GeSi2N4 (P2_1/m), (010) face, thickness t = 4.5 Å | PET-OMAD-S (machine-learned potential) | surface energy: 2.7 J/m^2
GeSi5N8 (Pm), neutral antisite Ge on the Si sublattice (site 4 of 5), relative to the pure elements, supercell of 28 atoms | PET-OMat-S (machine-learned potential) | energy of formation: 2.5 eV
Mg3ZnCd2O6 (Pm) | r2SCAN | me*: 0.26 mₑ
Pt2GeSi (P2_1), (001) face, thickness t = 10.9 Å | PBEsol | D(E) averaged from about 0.2 eV below to about 0.2 eV above EF: 0.381 states/eV per atom
TiO (Pm-3m), N substituting for O, 1 in 12 | GFN1-xTB (tight binding) | D(E) averaged from about 0.4 eV below to about 0.4 eV above EF: 1.507 states/eV per atom
Cd4ZnTe5 (Cm), neutral Te vacancy (site 2 of 5), relative to the pure elements, supercell of 30 atoms | PBEsol | energy of formation: 2.5 eV
rutile RuO2, neutral B interstitial defect, 24-atom cell, Ru-rich growth conditions | AM05 (remark: doubtful: it includes the strain energy of another functional's geometry) | energy of formation: -1.5 eV
BaPbZr2O6 (Amm2), neutral O vacancy (6-fold site), 30-atom cell | HSE06@PBE (remark: doubtful) | computed occupied-unoccupied gap: 0.313 eV
β-Sn3N4 (P63/m), (0001) surface, 3.5 Å film | r2SCAN | computed minimum direct band gap: 1.665 eV; vs experiment: bulk Sn3N4 (γ, spinel, Fd-3m): band gap 1.55 eV
Sr3CaPd4In2 (P1) | PBEsol | D(E) averaged from about 0.4 eV below to about 0.4 eV above EF: 0.463 states/eV per atom | ΔH_mix relative to Sr2Pd2In (C2/c) and Ca2Pd2In (C2/c): 5.329 meV per atom
SrCaOsH6 (F-43m) | PW91 | εs: 12
Al6Se5S (Cm), neutral native Se interstitial, 36-atom simulation cell | PBE+D3(BJ) | largest displacement of a host atom: 3.008 angstrom
MgZnCdHgSe4 (Pm) | r2SCAN | computed band gap: 1.1 eV
Al4In2TeSe3S2, sheet | r2SCAN+D4 (remark: doubtful) | CBM depth below vacuum: 3.8 eV
Sn3SeTe2 (C2/m), (010) surface, 13.1 Å film | r2SCAN | CBM depth below vacuum: 3.9 eV
InAlPSb (Pmm2), neutral P vacancy, 32-atom simulation cell | PBEsol | computed occupied-unoccupied gap: 0.000 eV
θ-CuGa2, Fe-for-Cu substitution, sublattice concentration 1/8 | vdW-DF-C09 | D(E) averaged from about 0.4 eV below to about 0.4 eV above EF: 0.303 states/eV per atom
perovskite KMgF3, Sb-for-Mg substitution, sublattice concentration 1/7 | r2SCAN (remark: doubtful: it includes the strain energy of another functional's geometry) | substitution energy: 8.5 eV
BAs (P63/mmc), sheet, 4 layers | HSE06 | computed band gap: 0.3 eV; vs experiment: bulk BAs (zincblende, F-43m): band gap 1.82 eV
TaSi3C2Ge2 (Cm) | r2SCAN | D(E) averaged from about 0.4 eV below to about 0.4 eV above EF: 0.236 states/eV per atom
Sb2Ge3O9, Si-for-Ge substitution in a sheet, sublattice concentration 1/6 | revTPSS | CBM depth below vacuum: 2.1 eV
ZrTiSi2 (Pmn2_1), Al-for-Si substitution (next to 2 Si, 4 Ti and 3 Zr), sublattice concentration 1/16 | PBEsol | a: 3.708 angstrom | b lattice parameter: 6.707 angstrom | cell parameter along the c axis: 5.157 angstrom | avg. dopant–NN distance (9 neighbors): 2.680 angstrom | ΔV_atom/V_atom: 0.756 %
Bi2Ti4O11 (C2/m), P substituting for O (site 2 of 6), 4.55% P | LAK (remark: doubtful) | cell spin magnetic moment: 1 μB | maximum spin magnetic moment on a single atom: 0.334 μB
Sn2S3Se (Cm), 2D slab, 3 monolayers | LDA | hole effective mass (harmonic mean over directions): 0.444 mₑ
GeSb2Te4 (R3m) | LDA (remark: doubtful: it includes the strain energy of another functional's geometry) | formation enthalpy: -0.1 eV atom⁻¹; vs experiment: GeSb2Te4 (phase not stated): formation enthalpy -92 kJ/mol, or -0.136 eV/atom
AlAs, (110) face, thickness t = 6.1 Å | HSEsol | computed minimum direct band gap: 1.183 eV; vs experiment: bulk AlAs (F-43m): smallest direct gap 3.1 eV
CoCuAl (F-43m) | PBEsol (remark: doubtful) | spin polarization near the Fermi level: -48.89 %
Pt3Ni3Al2 (Pmmm), at a (001) biaxial strain of +2.4% | LDA | D(E) averaged from about 0.4 eV below to about 0.4 eV above EF: 0.860 states/eV per atom | maximum spin magnetic moment on a single atom: 0.000 μB
In2AlSb3 (I-4m2), (100) face, thickness t = 4.6 Å | LDA | ionization energy: 5.0 eV
RhNiAl2 (P4/mmm), (110) face, thickness t = 10.4 Å | PBEsol | surface energy: 1.9 J/m^2
Na4ZnCdS4 (I222) | r2SCAN | V/N: 22 Å³/atom
CrNi3 (P-6m2), (11-20) face, thickness t = 7.4 Å | SevenNet-l3i5 (machine-learned potential) | surface energy: 2.7 J/m^2